First-principles data

Q: What does HSE06@PBE give for O10SbTa3 (space group Pm) (+0.75% [010] uniaxial strain)?
A: The calculated minimum direct band gap is 3.021 eV.

Task: estimate the DFT-r2SCAN result for a free-standing 2D crystal of MoSSe.
Answer: calculated minimum direct band gap 1.635 eV